First-principles data

[GGA-PBEsol] PbIn2CdCl6 (R3): min. optical phonon freq. at Γ (imag. as negative) = 41.87 1/cm, average high-frequency dielectric constant = 4.394, isotropically averaged refractive index n(λ → ∞) = 2.096, optical anisotropy Δn (ne − no) = -0.041
[PET-OMat-S (machine-learned potential)] HfGe2 (Fddd), on the lattice of TiGe2: min. optical phonon freq. at Γ (imag. as negative) = 113.1 1/cm
[SevenNet-l3i5 (machine-learned potential)] SrIrO6I (P312): min. optical phonon freq. at Γ (imag. as negative) = -113.3 1/cm
[r²SCAN] Tl2PdF6 (Fm-3m), -1.5% uniaxial strain along [110]: min. optical phonon freq. at Γ (imag. as negative) = 43.79 1/cm, average high-frequency dielectric constant = 2.993, isotropically averaged refractive index n(λ → ∞) = 1.730